DFT results

pseudowollastonite-type strontium germanate [C2/c, No. 15], fluorine in an interstitial position
functional: the study of a defect (r²SCAN, against HSE06's band edges)
energy of formation of the defect with the Fermi energy at the gap centre, in the growth limit that favours it: 1.11 eV
interstitial formation energy at mid-gap (elemental reference): -2.25 eV

ZrTaN<sub>3</sub> (zirconium tantalum nitride) [Pnma, No. 62], substitutional vanadium impurity at the zirconium site
functional: the study of a defect (r²SCAN, against HSE06's band edges)
energy of formation of the defect with the Fermi energy at the gap centre, in the growth limit that favours it: 1.56 eV
E<sub>form</sub> (lowest-energy defect site, midgap E<sub>F</sub>, growth conditions favouring the defect): 1.56 eV

MgC<sub>20</sub>N<sub>2</sub>F<sub>28</sub> [P-1, No. 2], substitutional silver impurity at the magnesium site
functional: the study of a defect (r²SCAN+rVV10, against HSE06's band edges)
energy of formation of the defect with the Fermi energy at the gap centre, in the growth limit that favours it: -2.64 eV

lead(IV) sulfide [I4/mcm, No. 140], palladium in an interstitial position
functional: the study of a defect (r²SCAN, against HSE06's band edges)
energy of formation of the defect with the Fermi energy at the gap centre, in the growth limit that favours it: 1.85 eV
interstitial formation energy at mid-gap (elemental reference): 0.82 eV